DFT results

1. Na2MgH4 in I4/mmm: DFT-LDA atomic volume 12 Å^3/atom
2. Ti3Ru2In3 in P-62m: MACE-MPA-0 (machine-learned potential) atomic volume 18 Å^3/atom
3. Nb2Fe2In in P4/mbm: BEEF-vdW atomic volume 16 Å^3/atom
4. BaSr2MgTe4 in P2/m, ordering with P2/m symmetry, 46% of pairs unlike: SevenNet-l3i5 (machine-learned potential) atomic volume 37 Å^3/atom
5. MgCdZnHgTe4 in Pmm2, uniaxial [010] strain of -2%: r2SCAN meta-GGA atomic volume 33 Å^3/atom
6. InGa4P2As3 in Imm2, uniaxial [010] strain of -2%: GFN1-xTB (tight binding) atomic volume 23 Å^3/atom
7. TiAg4Cu5 in P3m1: r2SCAN meta-GGA atomic volume 15 Å^3/atom
8. PtNi2In in I-4m2: r2SCAN meta-GGA atomic volume 14 Å^3/atom